{"formula": "PbO", "sg": "#39", "xc": "r2SCAN+rVV10", "me* [m_e]": 0.32}